Crystal, Theory, Relative energy vs. the R3m polymorph [meV per atom]
3C-silicon carbide, PET-MAD-S 1.6 (machine-learned potential), -3.71